Simulation summary

According to LAK on r²SCAN geometries, an O atom (bonded to 1 In, 1 Ga and 1 Zn; 2.70 Å from the defect) at an O vacancy holding one H (charge +1; as H on metal; the missing O was bonded to 3 In and 1 Ga; nearest metals In at 1.9 Å, In at 2.1 Å, Ga at 2.4 Å, In at 2.4 Å and Ga at 3.3 Å) in a-InGaZnO4 (remark: such values missed their lab check; a learned potential made the glass; includes a lasting rearrangement of the glass; the sign means little, as η is near 1) has a quadrupole coupling C_Q of ¹⁷O of 4.31 MHz.